Computed values

With MS2, we obtain for HfTiN2 (C2, monoclinic) (remark: doubtful: it includes the strain energy of another functional's geometry) a ΔH_f of -1.83 eV per atom.

With GGA-PBEsol, we obtain for Ni3In2Sb2 (C2/m, monoclinic) (+1.5% biaxial strain in the (001) plane) a density of states N(E) averaged over approximately E_F ± 0.2 eV of 0.400 states/eV per atom, an E(ε) − E(0) of 3.414 meV per atom and a half-trace of the in-plane stress tensor (compression negative) of 2.135 GPa.